O2 adsorbed on Ru(0001) precovered with 1.9 acac per nm², 1.59 nm² cell, acac: acetylacetonate | rev-vdW-DF2 (remark: an adsorbed state may be short-lived) | net Bader charge on the adsorbate: -1.02 e | work function change on adsorption: 0.17 eV | highest harmonic wavenumber of the adsorbate: 544 cm-1
zinc-blende indium(III) phosphide in F-43m, C on the P site, -1 charge state, 1 × 10²⁰ defects per cm³, excluding phonon scattering by free carriers | PBEsol (partly with r²SCAN force constants) + T-matrix and Boltzmann transport (remark: the same calculation in r2SCAN missed its lab check on dopants that give free carriers) | lattice thermal conductivity at 300 K (with only the defect's mass change): 48.3 W/(m K)
amorphous phase of In-Ga-Zn-O with 4:2:3 cation stoichiometry, Zn atom (neighbours O at 1.92, 1.97 and 2.04 Å; H at 1.74 Å; nearest metal Zn at 3.02 Å; 1.74 Å from the defect) at an O vacancy holding one H (charge -1; as H on metal; the missing O was bonded to 2 In and 2 Zn; nearest metals Zn at 1.8 Å, Zn at 1.9 Å, In at 2.1 Å, In at 2.5 Å and Zn at 3.6 Å) | LAK ΔSCF on r²SCAN geometries (remark: not checked against measurements; a learned potential made the glass; it may ionize in a larger cell; metals trap two of the electrons, and in HSE06 such forms are almost never as stable as charge +1; without the cell's charged background, about 0.2 eV higher per unit of positive charge) | core-level Zn 2p binding-energy shift (relative to its element's mean in the defect-free film): 0.18 eV
zinc-blende SiGe in F-43m, vacancy of Ge next to interstitial F, an ordered alloy, net spin 0 μB at charge +1 and 1 μB at charge 0 | HSE (remark: the same atoms are lower as another defect; one charge is never the lowest (negative U)) | mass-weighted displacement ΔQ between the charge states (+1/0): 2.52 amu^½ Å | largest displacement of an atom between the charge states (+1/0): 0.27 Å
bare Mo(110), imidazole adsorbed, 1.12 nm² cell | r²SCAN+rVV10 | change in the cell's dipole moment on adsorption (positive if its positive end points outward): 0.49 e Å | change in work function on adsorption: -0.82 eV | zero-point correction to the adsorption energy: -0.05 eV | harmonic entropy of adsorption (250 °C, 1 bar): -199 J/(mol K)
ordered Mg0.75Cd0.25 in P6_3/mmc, crystal structure from r2SCAN | LAK | product ρλ of resistivity and mean free path (constant mean free path, along a): 14.0 ×10⁻¹⁶ Ω m² | product ρλ of resistivity and mean free path (constant mean free path, along c): 15.5 ×10⁻¹⁶ Ω m² | product ρλ of resistivity and mean free path (constant mean free path, from the conductivity's mean over directions): 14.5 ×10⁻¹⁶ Ω m²
Zn0.67Mg0.33O (wurtzite), In content 8.33% of cation sites, compensating cation vacancies 4.17% of cation sites, zero pressure, one Zn26Mg16In4O48 SQS, single-domain state | LDA (remark: not checked against measurements) | piezoelectric constant e33: 2.49 C/m² | piezoelectric constant e31: -0.52 C/m² | piezoelectric constant e15: -0.38 C/m² | piezoelectric constant e31,f of a clamped film: -2.89 C/m²
bare W(110) versus amorphous Si3N4 with 4.3 F and 4.3 NH per nm², initial uptake of tetrakis(dimethylamido)hafnium with no inhibitor, precursor supplied at 10 Pa | transition-state theory on optB88-vdW//r²SCAN+rVV10 (no better than guessing on published processes) (remark: r2SCAN+rVV10 missed its lab check on sticking probabilities; first steps on ideal surfaces, not a film's selectivity; one patch of a glass that a learned potential made; the limits are for a further step that takes 1 s or no time; the slab has a lower form; this approach missed its lab check on selectivity; uptake on W(110) may be too high) | lower limit of log10 of the uptake rate on W(110) over that on fluorinated Si3N4 (250 °C): 0.1 | lower limit of log10 of the uptake rate on W(110) over that on fluorinated Si3N4 (350 °C): 1.1 | upper limit of log10 of the uptake rate on W(110) over that on fluorinated Si3N4 (250 °C): 1.9 | upper limit of log10 of the uptake rate on W(110) over that on fluorinated Si3N4 (350 °C): 3.2
Au(111) at a terrace loading of 0.9 Cl/nm², etch step *AuCl + *Cl → AuCl2(g) (the Au is an adatom, and takes Cl from the terrace), 1.16 nm² supercell | rev-vdW-DF2//r²SCAN+rVV10 (remark: not checked against measurements) | reaction energy (to the adsorbed products, before desorption): -0.52 eV
the gas-phase dissociative electron attachment e⁻ + (SiF3)2O → SiF3OSiF2 + F⁻, parent molecule: hexafluorodisiloxane | ωB97M-V//ωB97X-D3(BJ) (remark: not checked against measurements) | thermochemical threshold energy at 0 K: 3.71 eV
abstraction reaction SiHCl3 + SiH3 → SiHCl2 + SiH3Cl in the gas phase | PW6B95-D3(BJ)//ωB97X-D3(BJ) | reaction enthalpy at 298 K: 1.9 kJ/mol
gaseous W(PF3)3, name: tris(trifluorophosphine)tungsten | r²SCAN-D4//ωB97X-D3(BJ) (remark: not checked against measurements) | vertical ionization energy: 8.57 eV | adiabatic ionization energy: 8.12 eV | vertical electron affinity: 2.10 eV | adiabatic electron affinity: 2.32 eV | anion vertical detachment energy: 2.46 eV
water-induced Si–Si bond scission in the Si(SiH3)2(OH)-SiH3 cluster model of silicon in aqueous solution, competing associative path, not the lowest found, 4 extra explicit waters, pure water | ωB97M-V/C-PCM//B3LYP-D4 (remark: this method missed its lab check) | Gibbs energy barrier at 25 °C (largest rise from the reactants or any minimum reached first): 115.6 kJ/mol
low-density a-InGaZnO4 model with ρ = 5.24 g·cm⁻³, In atom (neighbours O at 2.00, 2.18, 2.21 and 2.22 Å; nearest metal In at 3.03 Å; 2.19 Å from the defect) with the most spin in its sphere at an O vacancy (charge +1; the missing O was bonded to 2 In and 2 Zn; nearest metals In at 2.2 Å, Zn at 2.4 Å, In at 2.5 Å, Zn at 2.6 Å and Ga at 3.7 Å) | r²SCAN (remark: not checked against measurements; a learned potential made the glass; this method's Ga and In couplings were 30 to 70% too small in two measured radicals; the isotropic part lacks core polarization; this form is never the stable one in HSE06) | isotropic ¹¹⁵In hyperfine coupling: 2370 MHz | principal ¹¹⁵In hyperfine value (smallest in size): 2310 MHz | principal ¹¹⁵In hyperfine value (middle in size): 2315 MHz | principal ¹¹⁵In hyperfine value (largest in size): 2485 MHz
beta-Si3N4 (0001) (clean surface), surface Si atom (bonded to 3 N, and to C of the adsorbate; 0.2 Å below the adsorbate-free surface's top heavy atom) beside intact adsorbed RuCp2, coverage = 0.67/nm2 | r²SCAN on r²SCAN+rVV10 geometries (remark: the surface is metastable, as it has a lower form; partly dissociated, with a bond stretched by over 18%) | Bader charge of Si (ground state): 2.97 e | Bader charge of Si (with the core hole, counting its charge): 2.62 e
3C-SiC in F-43m, vacancy of C next to interstitial H, 3C polytype, charge 0, spin 1/2, about C2v symmetry, nucleus: Si with 1 H at 1.63 Å and 3 C at 1.87 to 1.89 Å, with the most spin, mean of 2 alike | r²SCAN on HSE06 geometries | net spin on the atom (in its Voronoi cell): 0.203 electrons